Calculated properties

Mn12Fe17 [I-43m]; r2SCAN; largest atomic moment 3.05 μB; magnetisation 1.49 T; size of the spin polarisation at Fermi level 37 %; lead of parallel spins over the best other order -98 meV per magnetic atom
MgBeTe2 (magnesium beryllium telluride) [#122]; PBEsol, with HSE06's band energies; acoustic phonons' share of the electrons' resistance, to the nearest 5% 5 %; momentum relaxation time of electrons 54 fs; electron mobility from full matrix elements, along the best axis 280 cm²/(V s); size of the Seebeck coefficient with 10¹⁸ electrons per cm³, by that model 320 μV/K; electrons' density-of-states mass on HSE06's bands 0.38 mₑ; electron mobility in the basal plane, where the crystal is tetragonal, trigonal or hexagonal 280 cm²/(V s)